At the r2SCAN on r2SCAN+rVV10 geometries level, reacted MeSH (split into CH3S (on Zr) and H (on O)) on pristine monoclinic ZrO2(-111) (adsorption density 0.75 nm⁻²) (remark: other products may be lower) shows a shift of the vacuum level by the adsorbate (relative to the adsorbate-free surface) of -0.24 eV.
According to r2SCAN on r2SCAN+rVV10 geometries, intact adsorbed acetylacetone (enol) on fluorinated monoclinic HfO2(001), with 7.6 bridging F per nm² (coverage 0.95 per nm²) (remark: one of several forms of this termination; the surface is metastable, as it has a lower form) has a shift of the vacuum level by the adsorbate (relative to the adsorbate-free surface) of -1.47 eV.
At the r2SCAN on r2SCAN+rVV10 geometries level, reacted CF2 (turned into CF3 (with F from the slab, on Si)) on α-cristobalite SiO2(101) surface with 4.9 F atoms per nm² (adsorption density 0.61 nm⁻²) (remark: other products may be lower) shows a shift of the vacuum level by the adsorbate (relative to the adsorbate-free surface) of 0.09 eV.
At the r2SCAN on r2SCAN+rVV10 geometries level, intact adsorbed EtSH on bare hexagonal La2O3(0001) (coverage 0.83 per nm²) (remark: at best metastable, as a reacted form is lower) shows a shift of the vacuum level by the adsorbate (relative to the adsorbate-free surface) of -0.21 eV.
According to r2SCAN on r2SCAN+rVV10 geometries, reacted Zr(NEtMe)4 (turned into C12H33N4Zr (with H from the slab, on O)) on amorphous Al2O3 with 7.2 OH per nm² (coverage 0.45 per nm²) (remark: one small patch, and a learned potential made the glass; the surface is metastable, as it has a lower form; other products may be lower) has a shift of the vacuum level by the adsorbate (relative to the adsorbate-free surface) of -0.51 eV.
At the r2SCAN on r2SCAN+rVV10 geometries level, reacted SiH2(NHtBu)2 (split into C8H21N2Si (on Cu and O) and OH (with O from the slab, with no bond to the surface)) on clean Cu2O(111) (adsorption density 0.81 nm⁻²) (remark: another termination may be more stable; the surface is metastable, as it has a lower form; includes a rearrangement of the slab; other products may be lower) shows a shift of the vacuum level by the adsorbate (relative to the adsorbate-free surface) of -1.12 eV.
According to r2SCAN on r2SCAN+rVV10 geometries, intact adsorbed SiMe3Cl on wurtzite ZnO(10-10) fluorinated to 11.9 F/nm² (adsorption density 0.75 nm⁻²) (remark: the surface is metastable, as it has a lower form; at best metastable, as a reacted form is lower; a bond of the surface opens) has a shift of the vacuum level by the adsorbate (relative to the adsorbate-free surface) of -1.30 eV.